At the rev-vdW-DF2 level, adsorbed CH$_3$CHCH$_2$NCH$_3$ on θ-CuAl$_2$(101) with mixed Al/Cu termination (remark: the surface itself rearranges) shows a shortest C–Al bond length between adsorbate and surface of 2.01 Å, a shortest N–Al bond length between adsorbate and surface of 1.95 Å, a shortest N–Cu bond length between adsorbate and surface of 2.06 Å, a carbon–carbon bond length in the adsorbate of 1.53 Å and a longest C-N bond length in the adsorbate of 1.50 Å.